ωB97X-D3(BJ) run on the gas-phase insertion WF6 + GeH2 → W(GeH2F)F5 finished: entropy change of the reaction at 298 K and 1 bar = -129.2 J/(mol K), ΣZPE(products) − ΣZPE(reactants) = 13.6 kJ/mol
ωB97X-D3(BJ) run on abstraction reaction CH3 + Mo(N(CH3)2)4 → Mo(CH3NCH2)(N(CH3)2)3 + CH4 (gas phase) finished: entropy change of the reaction at 298 K and 1 bar = -1.3 J/(mol K), ΣZPE(products) − ΣZPE(reactants) = 10.7 kJ/mol
ωB97X-D3(BJ) run on gas-phase abstraction pathway from Nb(CH3)3Cl2 + CH3 to Nb(CH3)3Cl + CH3Cl finished: entropy change of the reaction at 298 K and 1 bar = 37.1 J/(mol K), ΣZPE(products) − ΣZPE(reactants) = 9.4 kJ/mol
ωB97X-D3(BJ) run on gas-phase abstraction MoH2Cp2 + F → MoHCp2 + HF finished: entropy change of the reaction at 298 K and 1 bar = 25.6 J/(mol K), ΣZPE(products) − ΣZPE(reactants) = -1.1 kJ/mol
ωB97X-D3(BJ) run on the gas-phase protolysis PtF6 + HN(CH3)2 → Pt(N(CH3)2)F5 + HF (remark: spin-contaminated; a species has a lower, rearranged form) finished: entropy change of the reaction at 298 K and 1 bar = -23.3 J/(mol K), ΣZPE(products) − ΣZPE(reactants) = -12.9 kJ/mol
ωB97X-D3(BJ) run on gas-phase addition WO2Cl2 + SiH3N(CH3)2 → WO(N(CH3)2)(SiH3O)Cl2 finished: entropy change of the reaction at 298 K and 1 bar = -163.9 J/(mol K), ΣZPE(products) − ΣZPE(reactants) = 4.9 kJ/mol
ωB97X-D3(BJ) run on gas-phase oxygen transfer Ir(hfac)(CO)2 + N2O → IrO(hfac)(CO)2 + N2, hfac: hexafluoroacetylacetonate finished: entropy change of the reaction at 298 K and 1 bar = 14.3 J/(mol K), ΣZPE(products) − ΣZPE(reactants) = -10.0 kJ/mol
ωB97X-D3(BJ) run on homogeneous gas reaction in which RhH2Cl and BH3 swap ligands to yield RhH3 and BH2Cl finished: entropy change of the reaction at 298 K and 1 bar = -0.2 J/(mol K), ΣZPE(products) − ΣZPE(reactants) = -0.2 kJ/mol
ωB97X-D3(BJ) run on the gas-phase addition RuOF4 + SiH2Cl2 → Ru(SiH2ClO)ClF4 (remark: spin-contaminated; a species has a lower, rearranged form) finished: entropy change of the reaction at 298 K and 1 bar = -152.4 J/(mol K), ΣZPE(products) − ΣZPE(reactants) = 2.5 kJ/mol
ωB97X-D3(BJ) run on homogeneous gas reaction in which ZrH3Cl and BH3 swap ligands to yield ZrH4 and BH2Cl finished: entropy change of the reaction at 298 K and 1 bar = -1.2 J/(mol K), ΣZPE(products) − ΣZPE(reactants) = -3.4 kJ/mol
ωB97X-D3(BJ) run on the gas-phase insertion Ti(CH3)Cl3 + SiCl2 → Ti(SiCl2CH3)Cl3 finished: entropy change of the reaction at 298 K and 1 bar = -169.0 J/(mol K), ΣZPE(products) − ΣZPE(reactants) = 10.0 kJ/mol
ωB97X-D3(BJ) run on gas-phase addition pathway from MoO2Cl2 + HCOOH to MoO(HCOO)(OH)Cl2 finished: entropy change of the reaction at 298 K and 1 bar = -175.6 J/(mol K), ΣZPE(products) − ΣZPE(reactants) = 2.5 kJ/mol
ωB97X-D3(BJ) run on the gas-phase ligand exchange MoCp2Cl2 + Al(CH3)3 → Mo(CH3)Cp2Cl + Al(CH3)2Cl finished: entropy change of the reaction at 298 K and 1 bar = -11.1 J/(mol K), ΣZPE(products) − ΣZPE(reactants) = 6.5 kJ/mol
ωB97X-D3(BJ) run on the gas-phase ligand exchange CuCl + GeH4 → CuH + GeH3Cl finished: entropy change of the reaction at 298 K and 1 bar = 5.4 J/(mol K), ΣZPE(products) − ΣZPE(reactants) = -4.5 kJ/mol
ωB97X-D3(BJ) run on the gas-phase protolysis Ta(CH3)(NH2)2Cl2 + NH3 → Ta(NH2)3Cl2 + CH4 finished: entropy change of the reaction at 298 K and 1 bar = -25.7 J/(mol K), ΣZPE(products) − ΣZPE(reactants) = 2.9 kJ/mol
ωB97X-D3(BJ) run on gas-phase abstraction pathway from VCl4 + SiCl3 to VCl3 + SiCl4 finished: entropy change of the reaction at 298 K and 1 bar = -8.3 J/(mol K), ΣZPE(products) − ΣZPE(reactants) = 0.6 kJ/mol
ωB97X-D3(BJ) run on gas-phase silylation SiH(N(CH3)2)3 + Si2H6 → CH3N(CH3)SiH(SiH3)N(CH3)CH3 + SiH3N(CH3)2 finished: entropy change of the reaction at 298 K and 1 bar = 36.6 J/(mol K), ΣZPE(products) − ΣZPE(reactants) = 0.8 kJ/mol
ωB97X-D3(BJ) run on gas-phase proton-transfer ligand exchange between WOF4 and CH3C(O)OH forming WO(CH3C(O)O)F3 + HF finished: entropy change of the reaction at 298 K and 1 bar = -28.1 J/(mol K), ΣZPE(products) − ΣZPE(reactants) = -7.4 kJ/mol
ωB97X-D3(BJ) run on protonolysis reaction MoF5 + (CH3)2NNH2 → Mo(CH3N(CH3)NH)F4 + HF in the gas phase finished: entropy change of the reaction at 298 K and 1 bar = -46.9 J/(mol K), ΣZPE(products) − ΣZPE(reactants) = -4.2 kJ/mol